{"compound": "Hhfac adsorbed on Ir(100)", "system": "Hhfac: hexafluoroacetylacetone (enol)", "method": "rev-vdW-DF2", "d_min(O–Ir), adsorbate O to surface Ir [Å]": 2.08, "d_min(C–Ir), adsorbate C to surface Ir [Å]": 2.08, "length of the longest O-C bond within the adsorbed species [Å]": 1.44, "max. C-C bond length (adsorbate) [Å]": 1.53, "length of the longest C-F bond within the adsorbed species [Å]": 1.36}